Calculated properties

According to DFT-PBE, Ruddlesden–Popper La₄Co₃O₁₀ in I4/mmm, No. 139 has a crystal density of 7.22 g/cm3, an E_compound − E_competing phases of 64 meV/atom, a cohesive energy Ec of 6.09 eV atom⁻¹ and a D(EF) of 0.59 per eV per atom.

At the DFT (r2SCAN) level, tetragonal SrIr₄B₄ in I4/m, No. 87 shows a crystal density of 12.61 g/cm3, an E_compound − E_competing phases of 77 meV/atom, a cohesive energy Ec of 6.56 eV atom⁻¹ and a D(EF) of 0.36 per eV per atom.

According to DFT (r2SCAN), orthorhombic MgCd₃S₄ in Pmn2₁, No. 31 has a crystal density of 4.12 g/cm3, an E_compound − E_competing phases of 6 meV/atom and a cohesive energy Ec of 3.11 eV atom⁻¹.

According to DFT (r2SCAN), trigonal NaCu₃S₃ in P3m1, No. 156 (ISPIN = 1) has a crystal density of 4.19 g/cm3, a cohesive energy Ec of 3.55 eV atom⁻¹ and a D(EF) of 0.707 per eV per atom.

At the DFT (r2SCAN) level, trigonal KAg(CN)₂ in P-31m, No. 162 shows a crystal density of 2.45 g/cm3, an E_compound − E_competing phases of 203 meV/atom and a cohesive energy Ec of 4.80 eV atom⁻¹. Measurements on KAg(CN)2 (P-31c) find a density of 2.36 g/cm³ (298 K).

At the DFT (r2SCAN) level, YIrSbO in P4/nmm shows a crystal density of 9.47 g/cm3, an E_compound − E_competing phases of 154 meV/atom, a cohesive energy Ec of 5.99 eV atom⁻¹ and a D(EF) of 0.31 per eV per atom.

According to r2SCAN+U, rhombohedral LiMnRe₃O₁₂ in R3, No. 146 has a crystal density of 4.05 g/cm3 and an E_compound − E_competing phases of 22 meV/atom.

According to r2SCAN+U+rVV10, monoclinic K₂LiVCl₆ in C2/m, No. 12 has a crystal density of 2.43 g/cm3 and an E_compound − E_competing phases of -11 meV/atom.

According to r2SCAN+rVV10, monoclinic K₂CuPdCl₆ in P2₁, No. 4 has a crystal density of 3.15 g/cm3, an E_compound − E_competing phases of 15 meV/atom and a cohesive energy Ec of 3.22 eV atom⁻¹.

At the DFT (r2SCAN) level, rhombohedral Lu₂Sc₃Cu₅Ge₅ in R3m, No. 160 shows a crystal density of 7.56 g/cm3, an E_compound − E_competing phases of 25 meV/atom, a cohesive energy Ec of 4.66 eV atom⁻¹ and a D(EF) of 0.13 per eV per atom.

At the DFT (r2SCAN) level, monoclinic CuUO₄ (copper(II) uranate) in P2₁/c, No. 14 shows a crystal density of 7.72 g/cm3, an E_compound − E_competing phases of 6 meV/atom and a cohesive energy Ec of 5.86 eV atom⁻¹.

According to DFT (r2SCAN), hexagonal UPtAs in P6₃mc, No. 186 has a crystal density of 13.34 g/cm3, an E_compound − E_competing phases of 11 meV/atom, a cohesive energy Ec of 5.67 eV atom⁻¹ and a D(EF) of 0.49 per eV per atom.

At the r2SCAN+rVV10 level, monoclinic Na₂ZnGeS₄ in Pc, No. 7 shows a crystal density of 2.96 g/cm3 and a cohesive energy Ec of 3.51 eV atom⁻¹.

According to DFT (r2SCAN), triclinic AgHg(SeO₄)₂ in P-1, No. 2 has a crystal density of 5.83 g/cm3 and a cohesive energy Ec of 3.12 eV atom⁻¹.

According to r2SCAN+D4, PtTe2 in P-3m1 has a crystal density of 9.91 g/cm3, an E_compound − E_competing phases of -81 meV/atom and a D(EF) of 0.40 per eV per atom. As measured, PtTe2 (P-3m1) has a density of 10.16 g/cm³ (moncheite).

According to r2SCAN+D4, Ti2Se in R3m has a crystal density of 5.56 g/cm3, an E_compound − E_competing phases of 187 meV/atom and a D(EF) of 0.64 per eV per atom.